Calculated properties

r2SCAN+rVV10 predicts that diffusion of the interstitial C along the coincidence interface of tetragonal MoSi2(110) with two sheets of graphene (supercell with 4:13 surface unit cells, rotation angle 13.9°, in-plane strains in graphene of 2.1% and 1.8%) (remark: the same calculation in r2SCAN missed its lab check; an idealized interface) has an E_seg relative to the same defect in bulk MoSi2 (negative = bound) of -3.91 eV.
r2SCAN meta-GGA gives diffusion of the pair of substitutional Al and a vacancy on Si sites along the coincidence interface of tetragonal MoSi2(110) with Ti-terminated TiN(111) (matched at 4:9 surface cells, rotated by 0.1°, TiN strained by 0.9% and 0.6%) (remark: this method missed its lab check; an idealized interface) an E_seg relative to the same defect in bulk MoSi2 (negative = bound) of -0.85 eV.